Calculated properties

Cu₄Pt₄Ni₅ (No. 87)
functional: r2SCAN with spin–orbit coupling
magnetocrystalline anisotropy constant: 0.91 MJ/m³
magnetocrystalline anisotropy energy: 0.18 meV per magnetic atom
anisotropy field Ba: 6.6 T
magnetic hardness parameter √(K/(μ₀M_s²)): 3.06
theoretical limit of the magnetic energy product (BH)_max: 24 kJ/m³

GaCo₄Ti₂Ge (No. 166)
functional: r2SCAN with spin–orbit coupling
magnetocrystalline anisotropy constant: 0.0013 MJ/m³
magnetocrystalline anisotropy energy: 0.0002 meV per magnetic atom